First-principles data

* tetragonal titanium aluminide (P4/mmm), isolated 1.16 nm thick (111) slab, 5 atomic layers thick, indices refer to the four-atom unit cell: r²SCAN (remark: magnetic here, unlike the bulk, perhaps spuriously) highest atom-resolved magnetic moment 1.14 μ_B, algebraically smallest magnetic moment on any atom (largest moment defined as positive) -0.73 μ_B, signed sum of atomic magnetic moments in the 10-atom cell 2.06 μ_B
* Rh (Fm-3m), cleavage through a sheet of Nb on Rh sites in the (111) plane, 4.0 Nb per nm² or 1 per 4 primitive cells of the plane, neutral cell, cut between atomic planes 2.19 Å apart: r²SCAN (remark: r2SCAN probably overstates the clean faces' magnetism) maximum local magnetic moment at a rigid opening of 1.4 Å 0.43 μ_B, maximum local magnetic moment at a rigid opening of 2.2 Å 0.52 μ_B, maximum local magnetic moment at large rigid separation 0.49 μ_B
* cubic cobalt (Fm-3m), isolated 1.84 nm thick (110) slab, number of atomic layers N = 15: r2SCAN on rescaled PBEsol geometries (remark: a lower magnetic state may have been missed) highest atom-resolved magnetic moment 2.00 μ_B, algebraically smallest magnetic moment on any atom (largest moment defined as positive) 1.84 μ_B, signed sum of atomic magnetic moments in the 15-atom cell 28.43 μ_B
* hexagonal molybdenum phosphide (P-6m2), unsupported Ø 1.18 nm nanowire with [0001] axial orientation, made, 24 atoms per unit cell, composition Mo12P12: PBEsol on rescaled r2SCAN geometries (remark: functionals differ widely on its moments) highest atom-resolved magnetic moment 0.00 μ_B
* RhAl (Pm-3m), free-standing 1.2 nm diameter [110] nanowire, 36 atoms per repeat, as Al18Rh18: RPBE on rescaled r2SCAN geometries highest atom-resolved magnetic moment 0.06 μ_B, algebraically smallest magnetic moment on any atom (largest moment defined as positive) 0.00 μ_B, signed sum of atomic magnetic moments in the 36-atom cell 0.33 μ_B
* hexagonal Al3Ir (P63/mmc), unsupported Ø 0.43 nm nanowire with [2-1-10] axial orientation, made, 4 atoms per unit cell, composition Al3Ir: r²SCAN (remark: magnetic here, unlike the bulk, perhaps spuriously; another spin state competes) highest atom-resolved magnetic moment 0.04 μ_B, algebraically smallest magnetic moment on any atom (largest moment defined as positive) -0.03 μ_B, signed sum of atomic magnetic moments in the 4-atom cell 0.05 μ_B
* Os2Al3 (I4/mmm), free-standing 1.27 nm thick (101) film, 21 atomic layers, both faces Al-terminated and cut 0.59 Å above the next Al layer: PBEsol on rescaled r2SCAN geometries (remark: functionals differ widely on its moments) highest atom-resolved magnetic moment 0.15 μ_B, algebraically smallest magnetic moment on any atom (largest moment defined as positive) 0.00 μ_B, signed sum of atomic magnetic moments in the 21-atom cell 0.38 μ_B
* tetragonal zirconium trialuminide (I4/mmm), unsupported Ø 0.94 nm nanowire with [100] axial orientation, made, D0₂₃ structure, repeat unit Al12Zr4 (16 atoms): r²SCAN (remark: magnetic here, unlike the bulk, perhaps spuriously; its moments gain little, and may vanish with more k-points) highest atom-resolved magnetic moment 0.12 μ_B, algebraically smallest magnetic moment on any atom (largest moment defined as positive) -0.01 μ_B, signed sum of atomic magnetic moments in the 16-atom cell 0.36 μ_B
* cubic niobium (Im-3m), isolated 1.82 nm thick (111) slab, number of atomic layers N = 19: PBEsol on rescaled r2SCAN geometries (remark: functionals differ widely on its moments) highest atom-resolved magnetic moment 0.00 μ_B
* tetragonal dititanium nitride (P42/mnm), cleavage along the (100) plane, anti-rutile-type structure, cut between atomic planes 0.46 Å apart, with Ti outermost on both sides: r²SCAN (remark: r2SCAN probably overstates the clean faces' magnetism) maximum local magnetic moment at a rigid opening of 1.05 Å 0.33 μ_B, maximum local magnetic moment at a rigid opening of 1.4 Å 0.48 μ_B, maximum local magnetic moment at a rigid opening of 1.9 Å 0.61 μ_B, maximum local magnetic moment at a rigid opening of 2.6 Å 0.67 μ_B, maximum local magnetic moment at a rigid opening of 3.6 Å 0.77 μ_B, maximum local magnetic moment at large rigid separation 0.87 μ_B
* ScN (Fm-3m), cleavage on the (211) plane, cut between atomic planes 0.92 Å apart, with Sc and N outermost on both sides: r²SCAN maximum local magnetic moment at a rigid opening of 1.9 Å 0.30 μ_B, maximum local magnetic moment at a rigid opening of 2.6 Å 0.50 μ_B, maximum local magnetic moment at a rigid opening of 3.6 Å 0.58 μ_B, maximum local magnetic moment at large rigid separation 0.76 μ_B
* hexagonal tantalum nitride (P-6m2), decohesion at a (10-10) layer of copper atoms substituting for tantalum, WC prototype, Cu coverage 2.95 nm⁻², i.e. 1 Cu per 4 primitive in-plane cells, charge-neutral supercell, cut through an interplanar gap of 1.70 Å, one face N-terminated and the other Ta-terminated: r²SCAN (remark: r2SCAN probably overstates the clean faces' magnetism) maximum local magnetic moment at a rigid opening of 1.4 Å 0.48 μ_B, maximum local magnetic moment at a rigid opening of 2.2 Å 0.62 μ_B, maximum local magnetic moment at large rigid separation 0.58 μ_B
* hexagonal vanadium disilicide (P6222), unsupported Ø 0.61 nm nanowire with [0001] axial orientation, made, 15 atoms per unit cell, composition V5Si10: r²SCAN (remark: partly reconstructed from the ideal cut; magnetic here, unlike the bulk, perhaps spuriously; functionals differ widely on its moments; its moments gain little, and may vanish with more k-points) highest atom-resolved magnetic moment 1.07 μ_B, algebraically smallest magnetic moment on any atom (largest moment defined as positive) -0.64 μ_B, signed sum of atomic magnetic moments in the 15-atom cell 0.31 μ_B
* tetragonal niobium arsenide (I41md), isolated 0.69 nm thick (100) slab, number of atomic layers N = 4: r²SCAN (remark: magnetic here, unlike the bulk, perhaps spuriously; functionals differ widely on its moments; another spin state competes) highest atom-resolved magnetic moment 0.16 μ_B, algebraically smallest magnetic moment on any atom (largest moment defined as positive) 0.00 μ_B, signed sum of atomic magnetic moments in the 16-atom cell 0.58 μ_B